Relaxed structures from a DFT study of an O vacancy near the interface of HfO2 on Si(001)

They can include metastable forms and reference structures, such as a clean host or a free molecule. Learned potentials proposed many of the starting structures, and made any amorphous part.

A reaction's end (H5Hf39O89Si104, charge +1), relaxed in r2SCAN:
237
Lattice="10.8885 0 0 0 10.8885 0 -0.3885 -0.5417 31.6355" pbc="T T T"
O 6.601 9.709 0.021
O 1.472 9.431 0.135
Si 2.557 2.968 0.399
Si 7.717 8.453 0.398
Si 0.25 10.504 0.406
Si 0.176 5.166 0.524
Si 7.581 3.203 0.738
Si 5.925 4.985 0.75
Si 2.521 8.28 0.651
Si 5.551 10.786 0.706
Si 1.302 1.365 1.682
Si 9.441 9.48 1.714
Si 4.058 4.046 1.874
Si 9.496 4.023 1.875
Si 1.269 6.751 1.889
Si 6.799 6.824 1.894
Si 4.021 9.514 1.941
Si 6.746 1.412 1.996
Si 2.628 0.05 3.186
Si 8.168 -0.03 3.185
Si 10.817 2.605 3.183
Si 2.688 5.421 3.216
Si 8.202 5.485 3.244
Si 10.746 8.125 3.178
Si 5.314 2.692 3.326
Si 5.388 8.121 3.261
Si 1.294 4.029 4.529
Si 1.246 9.522 4.511
Si 3.966 1.329 4.644
Si 9.472 1.307 4.6
Si 6.751 4.102 4.563
Si 3.996 6.784 4.609
Si 9.491 6.805 4.65
Si 6.765 9.518 4.557
Si 5.375 -0.04 5.933
Si 8.086 2.697 5.917
Si -0.038 5.399 5.932
Si 2.606 8.161 5.909
Si 10.806 -0.05 5.952
Si 2.614 2.706 5.964
Si 5.37 5.426 5.951
Si 8.087 8.161 5.953
Si 1.256 1.334 7.304
Si 6.717 1.338 7.298
Si 3.995 4.062 7.316
Si 9.452 4.055 7.274
Si 1.285 6.779 7.309
Si 6.719 6.802 7.299
Si 3.988 9.495 7.274
Si 9.436 9.502 7.33
Si 2.63 -0.03 8.628
Si 8.088 5.424 8.62
Si 5.329 8.136 8.65
Si 8.062 -0.027 8.68
Si -0.103 2.698 8.654
Si 5.348 2.686 8.669
Si 2.637 5.421 8.687
Si -0.102 8.123 8.673
Si 3.954 1.32 10.017
Si 9.428 1.353 10.02
Si 1.249 4.047 10.036
Si 6.727 4.083 9.984
Si 4.003 6.779 10.045
Si 9.42 6.754 10.031
Si 1.279 9.502 9.996
Si 6.665 9.494 10.027
Si -0.073 -0.011 11.343
Si 5.284 -0.04 11.389
Si 2.6 2.672 11.398
Si 8.074 2.744 11.354
Si -0.109 5.404 11.41
Si 5.363 5.393 11.383
Si 2.621 8.147 11.373
Si 8.001 8.083 11.364
Si 6.629 1.427 12.636
Si 9.403 9.494 12.587
Si 3.988 4.031 12.732
Si 1.291 6.769 12.732
Si 1.244 1.323 12.798
Si 9.415 4.056 12.8
Si 6.674 6.725 12.813
Si 3.932 9.483 12.797
Si 8.026 0.035 13.813
Si -0.159 8.146 13.959
Si 5.311 2.689 14.145
Si 2.687 5.405 14.102
Si 5.259 8.073 14.146
Si 2.584 -0.035 14.199
Si -0.085 2.718 14.174
Si 8.036 5.359 14.213
Si 6.711 9.588 15.158
Si 9.269 1.317 15.302
Si 9.502 6.766 15.409
Si 1.155 9.418 15.433
Si 1.344 4.087 15.524
Si 3.992 1.302 15.578
Si 6.628 4.015 15.623
Si 3.955 6.72 15.645
Si 8.137 8.331 16.435
Si 10.352 10.597 16.55
Si 0.365 5.866 16.714
Si 2.012 7.616 16.661
Si 5.575 -0.026 16.756
Si 7.709 2.277 16.798
Si 2.932 2.956 16.906
Si 5.16 5.193 17.109
O 9.202 9.48 17.203
O 6.668 1.085 17.344
O 7.009 7.644 17.347
O 4.046 4.014 17.595
O 10.59 0.44 18.015
H 8.412 2.815 17.989
O 5.007 9.879 17.973
H 2.181 8.053 18.065
O -0.012 5.42 18.225
O 2.368 2.324 18.313
O 5.739 5.758 18.543
Hf 5.954 7.998 19.017
Hf 9.217 10.236 19.28
O 7.682 9.012 19.42
Hf 0.976 1.399 19.453
O 1.641 10.288 19.537
O 3.878 7.863 19.58
Hf 3.642 9.977 19.688
O 10.559 2.842 19.795
O 8.555 6.17 19.838
O 8.07 0.895 19.874
O 4.309 1.037 19.948
Hf 10.083 4.863 19.942
O 5.944 3.018 19.998
Hf 3.926 3.151 20.196
O 10.086 8.743 20.283
Hf 6.785 4.956 20.42
O 2.45 4.54 20.496
O 8.468 3.786 20.636
O 5.435 9.695 20.626
O 6.486 7.137 20.743
O 10.463 0.38 20.776
Hf 6.233 0.842 20.76
O 2.071 1.966 21.074
O 4.778 5.045 21.055
Hf 3.297 6.589 21.124
Hf 8.356 7.843 21.142
Hf 9.172 2.018 21.362
O 0.299 5.283 21.527
Hf 0.821 9.571 21.457
O 1.477 7.637 21.583
O 2.908 10.067 21.63
O 7.524 9.962 21.909
O 7.257 1.954 22.145
O 4.082 2.839 22.254
Hf 1.602 3.804 22.267
O 4.366 7.642 22.326
O 9.077 6.353 22.411
O 6.845 4.975 22.482
O 5.214 0.448 22.647
O -0.271 2.827 22.561
Hf 3.176 0.879 22.715
Hf 5.625 9.091 22.739
O 10.105 8.737 22.825
O 3.013 5.38 22.948
Hf 0.102 6.76 22.99
Hf 5.005 4.49 23.24
O 7.355 7.993 23.244
O 0.996 -0.288 23.277
O 9.178 0.781 23.376
O 1.993 2.245 23.663
Hf 8.565 9.776 23.685
Hf 6.7 1.508 24.032
O 0.797 5.03 24.036
Hf 7.752 6.047 23.995
Hf 0.168 1.473 24.082
O 1.589 7.686 24.344
O 6.158 3.329 24.441
O 3.24 -0.261 24.457
O 5.611 5.995 24.527
O 6.582 10.385 24.509
O 4.897 8.584 24.742
O 9.856 6.666 24.82
Hf 2.569 5.928 24.935
O 3.584 4.138 25.144
O 8.478 4.458 25.155
Hf 1.58 9.566 25.191
O 4.972 1.436 25.52
O 0.205 2.854 25.549
O 7.928 1.515 25.706
Hf 10.421 4.78 25.739
O 8.794 9.61 25.676
O 0.676 0.399 25.801
Hf 4.775 10.324 25.807
O 7.541 7.029 25.868
Hf 5.562 7.267 26.114
O 1.307 5.595 26.501
O 3.562 6.755 26.53
Hf 9.333 7.76 26.535
Hf 4.132 2.924 26.562
Hf 7.588 3.323 26.665
O 0.272 8.703 26.695
O 3.038 9.419 26.673
O 5.693 4.133 26.952
O 6.147 9.227 27.05
Hf 7.93 -0.124 27.228
O 9.586 3.34 27.287
Hf 0.342 1.824 27.367
O 9.785 5.97 27.47
O 2.309 2.734 27.558
O 4.371 0.415 27.898
O 9.725 0.458 27.863
O 6.981 1.733 27.903
Hf 2.137 6.552 28.083
O 5.893 6.782 28.175
O 8.805 8.873 28.192
O 1.344 0.189 28.532
Hf 2.993 9.869 28.584
O 7.664 4.37 28.662
Hf -0.178 9.692 28.679
O 3.449 5.226 28.817
Hf 5.672 4.9 28.904
O 1.59 8.387 28.915
O 4.616 2.936 28.974
Hf 9.786 4.577 28.965
O 0.264 2.91 29.147
O 0.96 5.315 29.148
O 6.93 -0.39 29.158
Hf 5.623 1.195 29.2
Hf 6.369 8.54 29.18
Hf 2.169 3.643 29.406
O 4.442 8.838 29.459
O 7.505 7.447 30.494
O 10.218 10.193 30.53
O 5.404 4.922 30.841
H 7.334 2.242 30.905
O 9.756 5.045 30.902
O 4.557 0.321 30.994
H 2.788 7.088 31.117
H 3.826 0.96 31.237
O 1.136 3.748 31.571

A reaction's end (H5Hf39O89Si104, charge +1), relaxed in HSE06:
237
Lattice="10.8885 0 0 0 10.8885 0 -0.3885 -0.5417 31.6355" pbc="T T T"
O 1.196 4.119 0.235
O 1.316 9.34 0.18
Si 7.604 8.357 0.393
Si 0.14 10.46 0.403
Si 5.32 10.667 0.446
Si 2.308 2.99 0.638
Si 7.439 3.192 0.725
Si 5.837 5.012 0.717
Si -0.008 5.17 0.652
Si 2.378 8.213 0.709
Si 9.3 9.461 1.687
Si 1.167 1.258 1.763
Si 6.526 1.327 1.811
Si 9.295 4.025 1.925
Si 3.972 4.086 1.865
Si 6.694 6.789 1.944
Si 3.902 9.485 1.917
Si 1.132 6.729 1.974
Si 7.997 -0.026 3.099
Si 2.538 -0.006 3.221
Si 5.207 2.646 3.25
Si 10.687 2.603 3.181
Si 2.583 5.41 3.249
Si 10.608 8.136 3.196
Si 8.058 5.463 3.314
Si 5.269 8.116 3.256
Si 1.187 4.006 4.534
Si 1.133 9.496 4.532
Si 6.658 9.516 4.532
Si 3.872 1.321 4.629
Si 9.323 1.285 4.554
Si 6.614 4.048 4.559
Si 3.898 6.774 4.62
Si 9.38 6.8 4.669
Si 10.682 -0.051 5.927
Si 5.285 -0.042 5.918
Si 7.98 2.677 5.907
Si 5.262 5.398 5.948
Si 10.758 5.393 5.932
Si 2.504 8.142 5.917
Si 7.979 8.166 5.947
Si 2.519 2.69 5.957
Si 1.153 1.32 7.283
Si 6.628 1.323 7.296
Si 3.895 4.047 7.316
Si 9.357 4.041 7.256
Si 1.196 6.762 7.315
Si 6.624 6.786 7.281
Si 3.899 9.489 7.258
Si 9.34 9.496 7.322
Si 2.542 -0.035 8.607
Si 10.701 2.694 8.637
Si 8.008 5.422 8.601
Si 5.245 8.129 8.631
Si 7.98 -0.03 8.676
Si 5.266 2.68 8.66
Si 2.553 5.412 8.688
Si 10.703 8.122 8.662
Si 3.876 1.311 9.998
Si 9.356 1.348 10.008
Si 1.169 4.037 10.025
Si 6.654 4.08 9.966
Si 9.345 6.747 10.014
Si 3.93 6.775 10.032
Si 1.206 9.497 9.981
Si 6.589 9.484 10.011
Si -0.135 -0.01 11.327
Si 8.013 2.751 11.336
Si 7.936 8.084 11.345
Si 5.217 -0.041 11.37
Si 2.534 2.668 11.379
Si 5.302 5.396 11.366
Si 10.715 5.405 11.394
Si 2.558 8.15 11.357
Si 6.574 1.427 12.61
Si 9.346 9.49 12.566
Si 3.93 4.028 12.703
Si 1.236 6.768 12.711
Si 1.189 1.32 12.782
Si 9.361 4.058 12.784
Si 6.619 6.728 12.793
Si 3.875 9.484 12.782
Si 7.983 0.044 13.787
Si 10.683 8.149 13.937
Si 5.264 2.697 14.113
Si 2.644 5.41 14.073
Si 5.216 8.082 14.127
Si 2.537 -0.03 14.183
Si -0.126 2.725 14.154
Si 7.993 5.374 14.188
Si 6.677 9.598 15.134
Si 9.24 1.316 15.278
Si 9.464 6.773 15.392
Si 1.112 9.415 15.412
Si 3.959 1.31 15.549
Si 1.313 4.094 15.498
Si 6.589 4.027 15.581
Si 3.919 6.716 15.615
Si 8.114 8.355 16.414
Si 10.322 10.601 16.545
Si 1.98 7.61 16.629
Si 5.553 -0.003 16.73
Si 7.681 2.297 16.748
Si 0.331 5.866 16.69
Si 2.917 2.975 16.88
Si 5.149 5.21 17.089
O 9.172 9.497 17.191
O 6.638 1.119 17.3
O 6.978 7.675 17.314
O 4.04 4.022 17.571
H 8.383 2.838 17.938
O 10.588 0.426 18.01
H 2.177 8.033 18.034
O 5.008 9.924 17.962
O -0.028 5.415 18.199
O 2.361 2.347 18.287
O 5.744 5.768 18.513
Hf 5.989 8.019 19.017
Hf 9.218 10.246 19.299
Hf 0.993 1.404 19.44
O 7.727 8.982 19.402
O 1.684 10.319 19.533
O 3.921 7.932 19.56
Hf 3.689 10.027 19.7
O 10.571 2.843 19.784
O 8.587 6.155 19.849
O 8.078 0.908 19.901
Hf 10.121 4.863 19.945
O 4.309 1.098 19.954
O 5.96 3.032 20.052
Hf 3.919 3.206 20.153
O 10.12 8.769 20.291
Hf 6.84 4.983 20.437
O 2.479 4.596 20.459
O 8.505 3.786 20.638
O 5.504 9.775 20.622
O 6.531 7.146 20.737
O 10.488 0.394 20.775
Hf 6.233 0.969 20.772
O 4.814 5.099 21.023
O 2.071 1.998 21.058
Hf 3.324 6.655 21.101
Hf 8.401 7.858 21.167
Hf 9.219 2.03 21.369
O 0.347 5.273 21.535
O 1.508 7.663 21.548
Hf 0.85 9.598 21.465
O 2.936 10.094 21.629
O 7.674 9.853 21.883
O 7.332 1.958 22.204
O 3.997 2.954 22.206
Hf 1.683 3.826 22.27
O 4.434 7.68 22.309
O 9.148 6.347 22.422
O 6.901 4.948 22.497
O 5.251 0.517 22.635
O -0.209 2.83 22.568
Hf 3.213 0.896 22.707
Hf 5.734 9.114 22.714
O 10.193 8.729 22.834
O 3.003 5.516 22.88
Hf 0.164 6.769 22.975
Hf 4.986 4.603 23.151
O 1.056 -0.234 23.28
O 7.428 7.945 23.259
O 9.222 0.785 23.452
O 2.065 2.268 23.693
Hf 8.641 9.753 23.718
Hf 7.862 6.006 24.031
Hf 0.223 1.508 24.095
Hf 6.818 1.478 24.113
O 0.875 5.066 24.072
O 1.625 7.778 24.315
O 5.821 3.202 24.368
O 6.712 10.356 24.363
O 3.324 -0.235 24.475
O 5.786 5.957 24.55
O 5.011 8.587 24.741
O 9.946 6.641 24.845
O 3.647 4.349 24.934
Hf 2.596 6.077 24.921
Hf 1.669 9.624 25.235
O 8.539 4.405 25.311
O 5.213 1.255 25.586
O 0.272 2.879 25.578
O 8.851 9.61 25.725
O 0.778 0.447 25.809
O 7.97 1.509 25.835
Hf 10.539 4.82 25.788
O 7.693 7.049 25.857
Hf 4.79 10.24 25.887
Hf 4.418 3.007 26.074
Hf 5.722 7.26 26.09
O 3.697 6.857 26.462
O 1.447 5.719 26.554
Hf 9.454 7.781 26.574
O 0.363 8.758 26.704
O 3.064 9.516 26.775
Hf 7.849 3.254 26.972
O 5.855 3.923 27.06
O 6.238 9.176 27.066
O 2.706 2.753 27.308
Hf 8.037 -0.17 27.364
Hf 0.515 1.816 27.381
O 9.846 3.37 27.459
O 9.958 5.994 27.541
O 9.867 0.508 27.866
O 4.543 0.327 27.981
O 7.164 1.655 28.146
Hf 2.446 6.707 28.114
O 6.147 6.672 28.103
O 8.967 8.909 28.223
O 1.487 0.239 28.568
O 3.77 5.238 28.596
Hf -0.031 9.727 28.696
O 7.822 4.315 28.768
Hf 3.152 9.934 28.799
Hf 10.286 4.652 29.044
Hf 5.888 4.866 28.962
O 1.65 8.467 28.976
O 0.737 2.966 29.097
Hf 2.694 3.609 29.097
O 1.347 5.368 29.19
O 4.314 8.332 29.158
Hf 6.315 8.417 29.192
O 6.949 10.347 29.239
Hf 5.687 1.107 29.354
O 4.664 2.88 29.416
O 7.471 7.349 30.502
O 10.248 10.265 30.52
O 4.367 -0.109 30.649
H 2.506 2.101 30.899
H 7.334 2.311 30.901
O 5.389 5.085 30.857
O 9.831 5.117 30.901
H 2.653 7.01 31.188
O 6.016 8.955 31.586

A reaction's end (H5Hf39O89Si104, charge +1), relaxed in HSE06:
237
Lattice="10.8885 0 0 0 10.8885 0 -0.3885 -0.5417 31.6355" pbc="T T T"
O 1.373 9.378 0.132
O 1.194 4.174 0.238
Si 2.469 3.076 0.326
Si 7.68 8.388 0.406
Si 0.225 10.53 0.404
Si 5.384 10.688 0.462
Si 0.02 5.224 0.669
Si 2.41 8.24 0.697
Si 7.477 3.207 0.757
Si 5.874 5.016 0.782
Si 1.321 1.373 1.654
Si 9.373 9.508 1.682
Si 6.572 1.341 1.839
Si 3.978 4.077 1.846
Si 9.342 4.052 1.934
Si 6.751 6.822 1.947
Si 3.951 9.497 1.905
Si 1.171 6.769 1.986
Si 8.052 -0.007 3.107
Si 10.775 2.619 3.127
Si 2.579 0.037 3.172
Si 5.233 2.671 3.248
Si 2.628 5.428 3.235
Si 10.651 8.173 3.203
Si 8.096 5.483 3.321
Si 5.313 8.134 3.254
Si 9.394 1.32 4.525
Si 1.226 4.029 4.517
Si 1.183 9.541 4.513
Si 6.699 9.535 4.53
Si 3.906 1.334 4.618
Si 6.646 4.067 4.556
Si 3.936 6.791 4.611
Si 9.42 6.824 4.668
Si 5.318 -0.025 5.912
Si 10.723 -0.026 5.917
Si 2.551 2.706 5.944
Si 8.028 2.694 5.886
Si 5.293 5.415 5.945
Si 10.795 5.409 5.922
Si 2.542 8.168 5.9
Si 8.011 8.181 5.947
Si 9.389 4.059 7.247
Si 1.185 1.341 7.278
Si 6.667 1.342 7.279
Si 3.923 4.06 7.308
Si 1.23 6.784 7.3
Si 6.653 6.801 7.279
Si 3.931 9.505 7.253
Si 9.374 9.517 7.311
Si 2.568 -0.022 8.601
Si 5.296 2.691 8.648
Si 10.726 2.708 8.631
Si 8.033 5.431 8.597
Si 5.269 8.14 8.628
Si 8.007 -0.018 8.667
Si 2.577 5.426 8.678
Si 10.73 8.134 8.651
Si 3.901 1.323 9.99
Si 9.377 1.36 10.002
Si 1.191 4.051 10.019
Si 6.675 4.089 9.962
Si 3.95 6.785 10.028
Si 9.368 6.759 10.007
Si 1.228 9.508 9.974
Si 6.612 9.496 10.005
Si -0.12 -0.003 11.321
Si 8.027 2.755 11.333
Si 7.953 8.089 11.338
Si 5.234 -0.036 11.366
Si 2.551 2.676 11.372
Si 5.317 5.4 11.362
Si 10.73 5.412 11.39
Si 2.572 8.156 11.353
Si 6.585 1.431 12.609
Si 9.358 9.497 12.562
Si 3.942 4.033 12.702
Si 1.248 6.773 12.71
Si 1.202 1.327 12.776
Si 9.373 4.062 12.781
Si 6.632 6.732 12.788
Si 3.887 9.489 12.778
Si 7.987 0.041 13.785
Si 10.689 8.151 13.933
Si 5.268 2.696 14.114
Si 2.649 5.409 14.074
Si 5.221 8.08 14.123
Si 2.542 -0.028 14.179
Si -0.12 2.724 14.151
Si 7.997 5.372 14.186
Si 6.677 9.595 15.133
Si 9.241 1.316 15.275
Si 9.467 6.773 15.386
Si 1.113 9.418 15.409
Si 1.314 4.094 15.501
Si 3.96 1.308 15.553
Si 6.591 4.024 15.583
Si 3.922 6.715 15.616
Si 8.109 8.346 16.41
Si 10.315 10.596 16.541
Si 1.98 7.612 16.626
Si 5.551 -0.011 16.733
Si 7.679 2.289 16.749
Si 0.33 5.868 16.69
Si 2.912 2.969 16.884
Si 5.144 5.2 17.09
O 9.165 9.489 17.194
O 6.638 1.107 17.305
O 6.981 7.666 17.323
O 4.034 4.016 17.583
H 8.375 2.829 17.943
O 10.57 0.424 18.01
H 2.169 8.043 18.029
O 5.002 9.911 17.969
O -0.043 5.423 18.202
O 2.352 2.343 18.297
O 5.735 5.758 18.521
Hf 5.965 8.005 19.009
Hf 9.197 10.236 19.289
Hf 0.967 1.398 19.433
O 7.694 8.982 19.418
O 1.655 10.308 19.535
O 3.894 7.91 19.568
Hf 3.662 10.009 19.692
O 10.543 2.837 19.779
O 8.051 0.892 19.905
Hf 10.093 4.858 19.934
O 8.561 6.154 19.862
O 4.285 1.079 19.96
O 5.929 3.019 20.059
Hf 3.891 3.188 20.154
O 10.084 8.76 20.297
Hf 6.801 4.973 20.44
O 2.448 4.584 20.472
O 8.472 3.781 20.63
O 5.459 9.757 20.637
O 6.496 7.134 20.738
O 10.462 0.387 20.77
Hf 6.205 0.938 20.778
O 4.781 5.083 21.033
O 2.045 1.988 21.056
Hf 3.296 6.635 21.105
Hf 8.36 7.849 21.167
Hf 9.179 2.024 21.354
O 0.306 5.264 21.536
Hf 0.822 9.583 21.456
O 1.473 7.647 21.559
O 2.91 10.079 21.625
O 7.598 9.868 21.903
O 7.294 1.953 22.208
O 3.972 2.932 22.214
Hf 1.646 3.811 22.268
O 4.391 7.662 22.321
O 9.099 6.34 22.435
O 6.856 4.934 22.51
O 5.22 0.516 22.642
O -0.244 2.816 22.553
Hf 3.18 0.881 22.705
Hf 5.673 9.101 22.732
O 10.138 8.721 22.84
O 2.985 5.484 22.904
Hf 0.118 6.755 22.978
Hf 4.951 4.572 23.173
O 1.031 -0.264 23.273
O 7.374 7.941 23.259
O 9.189 0.765 23.433
O 2.021 2.247 23.681
Hf 8.585 9.751 23.709
Hf 7.803 6.005 24.036
Hf 0.18 1.48 24.056
Hf 6.737 1.481 24.103
O 0.837 5.049 24.068
O 1.602 7.748 24.319
O 5.793 3.207 24.418
O 6.632 10.35 24.402
O 3.31 -0.272 24.456
O 5.718 5.94 24.57
O 9.902 6.627 24.848
O 4.953 8.538 24.768
Hf 2.571 6.046 24.927
O 3.577 4.282 24.994
Hf 1.663 9.59 25.222
O 8.499 4.404 25.317
O 0.192 2.848 25.538
O 5.115 1.27 25.588
O 8.798 9.626 25.716
O 0.766 0.431 25.784
O 7.917 1.513 25.818
Hf 10.501 4.805 25.784
O 7.636 7.046 25.858
Hf 4.791 10.223 25.883
Hf 5.665 7.231 26.135
Hf 4.353 2.989 26.178
O 1.363 5.703 26.524
O 3.638 6.765 26.535
Hf 9.406 7.812 26.538
O 0.323 8.766 26.671
O 3.063 9.477 26.759
Hf 7.822 3.238 26.943
O 5.854 3.939 27.052
O 6.208 9.154 27.074
Hf 0.52 1.767 27.304
Hf 8.017 -0.16 27.376
O 2.545 2.707 27.412
O 9.87 3.388 27.463
O 9.868 6.051 27.556
O 9.859 0.487 27.848
O 4.521 0.31 27.979
Hf 2.314 6.56 28.134
O 6.093 6.655 28.146
O 7.165 1.674 28.153
O 8.94 8.904 28.219
O 1.472 0.182 28.534
Hf -0.044 9.694 28.696
O 7.843 4.346 28.772
O 3.685 5.21 28.769
Hf 3.152 9.872 28.771
O 1.635 8.377 28.928
Hf 9.954 4.729 29.043
Hf 5.814 4.845 28.989
O 1.198 5.118 29.071
Hf 6.354 8.42 29.226
O 6.957 10.365 29.217
O 0.532 2.693 29.289
O 4.678 2.891 29.294
Hf 2.628 3.525 29.265
O 4.374 8.4 29.267
Hf 5.661 1.096 29.361
H 0.417 2.049 29.996
O 7.536 7.364 30.511
O 10.295 10.313 30.51
O 4.431 -0.057 30.681
H 7.323 2.335 30.916
O 5.463 5.031 30.886
O 9.828 5.213 30.936
H 2.66 7.009 31.172
O 6.095 8.989 31.58
